First-principles data

r²SCAN run on 4H-SiC, nearest-neighbor N_C–F_C pair, in its lowest form at each charge (remark: not checked against measurements) finished: defect relaxation volume for q = 0 = 5.6 Å^3, rate of change of formation energy with (001) in-plane biaxial tensile strain at charge 0 = 48 meV/%, strain derivative of the defect formation energy for uniaxial stress along [100] (tensile strain positive), charge state 0, minimum over defect orientations = -40 meV/%, dE_f/dε for uniaxial stress ∥ [100] (ε > 0 in tension, q = 0, max. over orientations) = 111 meV/%
HSE06 run on zinc-blende Si0.5Ge0.5, Zn_i, an ordered alloy, in its lowest form at each charge (remark: not checked against measurements) finished: defect relaxation volume in charge state +2 at E_F = E_VBM = 13.8 Å^3, relaxation volume for q = +2, E_F at the CBM = 8.2 Å^3, slope of defect formation energy vs. (001) biaxial tensile strain, charge state +2, Fermi level at VBM = -95 meV/%, rate of change of formation energy with axial tensile strain, stress applied along [110] only, charge +2, electron chemical potential at the valence band maximum = -46 meV/%
DD-r²SCAN run on InGaZnO4 [P2/m, no. 10], In_Ga, with its cations ordered, in its lowest form at each charge (remark: not checked against measurements) finished: defect relaxation volume for q = 0 = 8.7 Å^3, rate of change of formation energy with (001) in-plane biaxial tensile strain at charge 0 = -69 meV/%, slope of defect formation energy vs. axial tensile strain, uniaxial stress in the [100] direction, q = 0 = -12 meV/%
r²SCAN run on alpha-Ti [P6_3/mmc, no. 194], nearest-neighbor V_Ti–Mo_Ti pair, in the lowest form on its migration path (remark: a rival form or path lies close; the same calculation in PBEsol missed its lab check) finished: V_rel = -9.0 Å^3
DD-r²SCAN run on wurtzite GaN [P63mc], Ge on Ga's site next to O on N's site, in its lowest form at each charge (remark: the pair may not be bound; not checked against measurements) finished: defect relaxation volume in charge state +2 at E_F = E_VBM = 1.0 Å^3, relaxation volume for q = +2, E_F at the CBM = 13.1 Å^3, slope of defect formation energy vs. (001) biaxial tensile strain, charge state +2, Fermi level at VBM = -83 meV/%, rate of change of formation energy with axial tensile strain, stress applied along [100] only, charge +2, electron chemical potential at the valence band maximum = -28 meV/%
r²SCAN run on diamond cubic Si, nearest-neighbor V_Si–Pt_Si pair, in its lowest form at each charge finished: defect relaxation volume in charge state -2 at E_F = E_VBM = -40.2 Å^3, relaxation volume for q = -2, E_F at the CBM = -34.6 Å^3, slope of defect formation energy vs. (001) biaxial tensile strain, charge state -2, Fermi level at VBM = 308 meV/%, rate of change of the formation energy with uniaxial-stress tensile strain along [110], q = -2, Fermi energy at the valence band edge, lowest value over orientations = 69 meV/%, formation energy change per unit tensile strain under [110] uniaxial stress, highest value over orientations, q = -2, E_F at the valence band maximum = 220 meV/%
r²SCAN run on Al3Ti [I4/mmm, no. 139], F_i, D022 structure finished: Ω_rel (supercell size: 256 sites) = 14.0 Å^3, separation between the defect atom and its nearest Al neighbour = 1.82 Å
DD-r²SCAN run on β-Si3N4 [P63/m], interstitial Pt, in its lowest form at each charge (remark: not checked against measurements) finished: defect relaxation volume for q = 0 = 3.5 Å^3, rate of change of formation energy with (001) in-plane biaxial tensile strain at charge 0 = -71 meV/%, slope of defect formation energy vs. axial tensile strain, uniaxial stress in the [100] direction, q = 0 = -20 meV/%
r²SCAN run on TiAlN2 [I4_1/amd, no. 141], O_i, most stable site, O takes a site of N and pushes that atom out, O next to 2 Al and 3 Ti and 1 N, host N displaced off the lattice sites (remark: rough, from a coarse k-mesh) finished: V_rel = 10.4 Å^3
r²SCAN run on OsAl [Pm-3m], B migration by the interstitial mechanism, at the highest saddle for diffusion in three dimensions, B next to 4 Os and 1 Al (remark: rough, from a coarse k-mesh) finished: V_rel = 11.2 Å^3
r²SCAN run on Ru2Al3 [I4/mmm, no. 139], Si_Al, the 2a Al site finished: Ω_rel (supercell size: 245 sites) = -2.8 Å^3, separation between the defect atom and its nearest Ru neighbour = 2.60 Å, Bader net charge of the silicon atom forming the defect = 0.36 e
HSE06 run on alpha-quartz SiO2 [P3221], interstitial Fe, in the lowest form on its migration path (remark: not checked against measurements) finished: defect relaxation volume in charge state +2 at E_F = E_VBM = 2.6 Å^3, relaxation volume for q = +2, E_F at the CBM = 36.2 Å^3
DD-r²SCAN run on MgO [Fm-3m], Co on Mg's site, in its lowest form at each charge (remark: not checked against measurements) finished: defect relaxation volume in charge state -1 at E_F = E_VBM = 3.6 Å^3, relaxation volume for q = -1, E_F at the CBM = -6.8 Å^3
PBEsol run on bcc W, O_i, in the lowest form on its migration path (remark: this method missed its lab check) finished: V_rel = 9.3 Å^3
r²SCAN run on baddeleyite-type HfO2, nearest-neighbor C_O–C_O pair, in its lowest form at each charge (remark: not checked against measurements) finished: defect relaxation volume in charge state +1 at E_F = E_VBM = 2.1 Å^3, relaxation volume for q = +1, E_F at the CBM = 2.9 Å^3
DD-r²SCAN run on wurtzite AlN [P6_3mc, no. 186], Re_Al, in its lowest form at each charge (remark: not checked against measurements) finished: defect relaxation volume in charge state +2 at E_F = E_VBM = 5.0 Å^3, relaxation volume for q = +2, E_F at the CBM = 19.1 Å^3, slope of defect formation energy vs. (001) biaxial tensile strain, charge state +2, Fermi level at VBM = 33 meV/%, rate of change of formation energy with axial tensile strain, stress applied along [100] only, charge +2, electron chemical potential at the valence band maximum = 12 meV/%